Simulation summary

[HSE06] Pt9CdIn2 [P-3m1] (remark: without LO-TO splitting): highest zone-center phonon = 187 cm⁻¹
[MACE-MPA-0 (machine-learned potential)] K2NaTa3O9 [P-3m1] (remark: without LO-TO splitting): highest zone-center phonon = 892 cm⁻¹
[r²SCAN] Ga4In2N2Sb3As [P1]: density of states within about 0.4 eV of the Fermi level = 0.054 states/eV per atom, highest zone-centre vibration of the computed cell = 599.9 cm⁻¹, energy of mixing from Ga2InNSb2 and Ga2InNAs2 in the Imm2 structure = 14.15 meV/atom
[vdW-DF-C09] Ag7In [Fm-3m]: volume = 17.2 Å³ per atom